a-GaZnO (Ga:Zn = 1:2), O atom (neighbours Zn at 1.95 Å (which has 4 O), Zn at 1.96 Å (4 O), Zn at 1.97 Å (5 O), Zn at 2.08 Å (5 O); 2.37 Å from the defect) at interstitial H (charge 0; as H on metal; nearest metals Zn at 1.9 Å, Zn at 1.9 Å, Zn at 2.8 Å, Ga at 2.9 Å and Ga at 3.4 Å) | HSE06 on r2SCAN geometries (remark: a learned potential made the glass; the structure isn't a minimum in HSE06; this form is never the stable one in HSE06) | isotropic hyperfine interaction constant of the ¹⁷O nucleus: -51.0 MHz | oxygen-17 principal hyperfine parameter A of smallest magnitude: -20.0 MHz | ¹⁷O hyperfine tensor eigenvalue of second-largest magnitude: -20.0 MHz | largest-magnitude principal component of the oxygen-17 hyperfine interaction: -114 MHz
a-GaZnO (Ga:Zn = 2:1), O atom (neighbours Ga at 1.83 Å (which has 3 O), Zn at 2.10 Å (4 O), Ga at 2.11 Å (5 O), Zn at 2.11 Å (4 O); 3.21 Å from the defect) at an O vacancy (charge +1; the missing O was bonded to 3 Ga; nearest metals Ga at 1.5 Å, Ga at 2.0 Å, Ga at 2.9 Å, Zn at 3.4 Å and Ga at 3.5 Å) | LAK on r2SCAN geometries (remark: not checked against measurements; a learned potential made the glass; this form is never the stable one in HSE06) | isotropic hyperfine interaction constant of the ¹⁷O nucleus: -41.6 MHz | oxygen-17 principal hyperfine parameter A of smallest magnitude: -23.1 MHz | ¹⁷O hyperfine tensor eigenvalue of second-largest magnitude: -23.6 MHz | largest-magnitude principal component of the oxygen-17 hyperfine interaction: -78.0 MHz
InGaZnO$_4$ (amorphous, low density, 4.75 g/cm³), O atom (neighbours Ga at 1.88 Å (which has 4 O), Ga at 1.90 Å (4 O), In at 2.07 Å (4 O); 2.77 Å from the defect) at an O vacancy (charge +1; the missing O was bonded to 3 In; nearest metals In at 2.0 Å, In at 2.2 Å, In at 2.3 Å, Ga at 3.3 Å and Ga at 3.7 Å) | LAK on r2SCAN geometries (remark: not checked against measurements; a learned potential made the glass; this form is never the stable one in HSE06) | isotropic hyperfine interaction constant of the ¹⁷O nucleus: -106 MHz | oxygen-17 principal hyperfine parameter A of smallest magnitude: -96.0 MHz | ¹⁷O hyperfine tensor eigenvalue of second-largest magnitude: -96.0 MHz | largest-magnitude principal component of the oxygen-17 hyperfine interaction: -126 MHz
a-InZnO (In:Zn = 1:1), O atom (neighbours Zn at 2.01 Å (which has 4 O), Zn at 2.03 Å (4 O), Zn at 2.09 Å (4 O), In at 2.24 Å (5 O); 2.35 Å from the defect) at interstitial H (charge 0; as H on metal; nearest metals Zn at 1.8 Å, Zn at 1.8 Å, Zn at 2.9 Å, Zn at 3.1 Å and In at 3.6 Å) | HSE06 on r2SCAN geometries (remark: a learned potential made the glass; this form is never the stable one in HSE06) | isotropic hyperfine interaction constant of the ¹⁷O nucleus: -50.0 MHz | oxygen-17 principal hyperfine parameter A of smallest magnitude: -12.0 MHz | ¹⁷O hyperfine tensor eigenvalue of second-largest magnitude: -12.0 MHz | largest-magnitude principal component of the oxygen-17 hyperfine interaction: -126 MHz